Computed values

RPBE//rev-vdW-DF2 predicts that the Al(CH3)2Cl + NiCl2 → Al(CH3)2Cl2 + NiCl reaction with all species adsorbed on Al-terminated Ni2Al3(10-11) (remark: this method puts whole depositions too far uphill) has a reaction energy with each species adsorbed separately of -0.04 eV.

optB88-vdW//rev-vdW-DF2 gives surface decomposition of NiCl2* to NiCl* + Cl* on the Al termination of NiAl(100) (remark: this method puts whole depositions too far uphill) a reaction energy with each species adsorbed separately of -0.17 eV.

RPBE//r2SCAN+rVV10 gives the reaction Sb(CH3)3(g) → Sb(CH3)2* + CH3* (dissociative adsorption; Sb(CH3)2 goes to the Si rest atom and CH3 to the Si adatom) at an adatom and the nearest rest atom (bare Si and bare Si) on clean adatom-covered Si(111)-(2×2) surface (A = 1.54 nm² per surface cell) (remark: not checked against measurements) a reaction energy relative to the separated reactants of -1.62 eV.

PBE0-D3(BJ) on r2SCAN+rVV10 geometries predicts that the reaction In-O + HBr → In-Br + H-O of one molecule with one In-O bond in InGaZnO4 in non-crystalline form (one typical site: 2.19 Å bond, attacked In with 6 O neighbors, leaving O with 4 In neighbors, angles to the bond 108°, 112° and 139°) (remark: the same calculation in r2SCAN+rVV10 missed its lab check on reaction energies; a learned potential made the glass; other bonds change too; the search is unsure in glasses with a metal; the molecule falls apart with no barrier; the attacked bond doesn't fully break) has a Δ_rE relative to the infinitely separated molecule and glass, negative if exoergic of 1.74 eV.

r2SCAN+rVV10//rev-vdW-DF2 predicts that H loss from adsorbed CCHCHCHC to give CCHCHCC* and H* on Al/Co-terminated CoAl(110) with 13.2 atoms/nm² of predeposited Al (in-plane cell area 0.91 nm²) (remark: not checked against measurements; the surface itself rearranges; the slab's lower magnetic state isn't used) has a reaction energy with each species adsorbed separately of 0.25 eV.

rev-vdW-DF2 on r2SCAN+rVV10 geometries gives the reaction Hf-O + HBr → Hf-Br + H-O of one molecule with one Hf-O bond in Hf2Si2O5N2 in non-crystalline form (at one 2.05 Å bond picked for a low transition state, with the attacked Hf bonded to 4 O and 1 N, and the leaving O to 1 Si and 1 Hf at an angle of 139° to the bond) (remark: the same calculation in r2SCAN+rVV10 missed its lab check on reaction energies; a learned potential made the glass; other bonds change too; the search is unsure in glasses with a metal; the molecule splits at another bond first; the attacked bond doesn't fully break) a Δ_rE relative to the infinitely separated molecule and glass, negative if exoergic of -1.11 eV.

r2SCAN+rVV10//rev-vdW-DF2 gives the surface step Rh(C2H4)2(ads) → Rh(C2H4)(ads) + C2H4(ads) on Al/Rh-terminated RhAl(110) with a preadsorbed Al(CH3) coverage of 4.0 nm⁻² (in-plane cell area 1.01 nm²) (remark: this method puts whole depositions too far uphill; an adsorbed state may be short-lived; the layer rearranges into a lower form than its reference) a reaction energy with each species adsorbed separately of -1.27 eV.

r2SCAN+rVV10//rev-vdW-DF2 predicts that the reaction SiHCH3* → CH3* + SiH* on Sc/Si-terminated ScSi(010) (axes c < a < b) (remark: not checked against measurements) has a reaction energy with each species adsorbed separately of -0.38 eV.